## Rh3NiGa2 in P-3m1
r²SCAN results
lattice constant a: 4.208 Å
lattice constant c: 5.156 Å
density: 10.64 g/cm³
mean distance to the nearest neighbour: 2.543 Å
shortest distance from Rh to its first shell of neighbours: 2.526 Å
longest distance from Rh to its first shell of neighbours: 2.996 Å